With DFT (PBEsol), we obtain for Mg2ZnAs2P4 (P-42m) (remark: doubtful: it includes the strain energy of another functional's geometry) an energy of mixing ΔE_mix (reference states: Mg3As2P4 and Zn3As2P4, both in space group P-43m) of 0.917 meV atom⁻¹.